We ran harmonic transition-state theory on RPBE//rev-vdW-DF2 on the dissociation of adsorbed O2 into 2 adsorbed O atoms on Rh(211) at an EtCp coverage of 1.7 nm⁻² (1.78 nm² surface supercell) and found that its base-10 logarithm of the per-site reverse rate constant in s⁻¹ at 300 °C and unit coverages is -11.3.